compound & symmetry & system & method & remark & result \\
\hline
beta-Si3N4 & P63/m & C on N's site next to interstitial H, charge 0, on the N site with 3 Si at 1.73 to 1.74 Å, atom: N with 3 Si at 1.72 to 1.74 Å, 2.5 Å from the defect & r²SCAN & - & ground-state q$_{Bader}$(N) -2.31 e; change in N Bader charge relative to the perfect crystal 0.00 e \\
α-cristobalite SiO2(101) with 4.9 NH2 per nm² & - & N atom (in C9H24HfN3; bonded to 2 C and Hf; accepting an H bond from N) of the adsorbed product of the step N-H* + Hf(NEtMe)4 → N-Hf(NEtMe)3* + HNEtMe, coverage 0.61 per nm² & r2SCAN on r2SCAN+rVV10 geometries & one of several forms of this termination; the surface is metastable, as it has a lower form; the product may have lower forms & ground-state partial charge on N from Bader analysis -1.31 e; QTAIM charge of N in the presence of the core hole, including the hole's charge -1.20 e; extra electrons in the adsorbate's Bader volumes with the core hole relative to the ground state (overestimate of charge transfer) 0.13 \\